orthorhombic Pt₂NiCu₉ [Cmmm, #65] | EAM (force field) | lowest optical phonon at the zone centre (negative if imaginary) 58.21 cm⁻¹
rhombohedral Zn₄Be₃Se₃Te₄ [R3m, #160] | PET-MAD-S 1.6 (machine-learned potential) | lowest optical phonon at the zone centre (negative if imaginary) 30.21 cm⁻¹
tetragonal AlW₈ [I4/mmm, #139] | MACE-MPA-0 (machine-learned potential) | lowest optical phonon at the zone centre (negative if imaginary) 98.38 cm⁻¹
triclinic C₅H₄N₂O₃S₂ [P1̄, #2], under 0.5 GPa pressure | r²SCAN+D3(BJ) | lowest optical phonon at the zone centre (negative if imaginary) 65.44 cm⁻¹